Computed values

cubic RhSbTe (space group P2_13) (temperature: 600, bands: hse06, carriers: electrons, doping: 19) was studied in strained cells' stresses (r²SCAN), where its input longitudinal modulus for the AMSET calculation equals 210 GPa.